Calculated properties

compound  space group  method  work of adhesion to MgO(001) by r2SCAN+rVV10 [J/m²]
La3MnN5  I4/mcm  r2SCAN+rVV10  1.02